{"compound": "GaSF", "space_group": "Pmn2_1", "method": "r²SCAN+rVV10 shifted to the HSE06 gap", "refractive index at 589 nm (along a)": 2.12, "refractive index at 589 nm (along b)": 1.91, "refractive index at 589 nm (along c)": 2.01}